Computed values

With WC, we obtain for ScAu4 (space group I4/m) (+0.8% uniaxial strain along [110]) a density of states within about 0.2 eV of the Fermi energy of 0.282 states/eV per atom.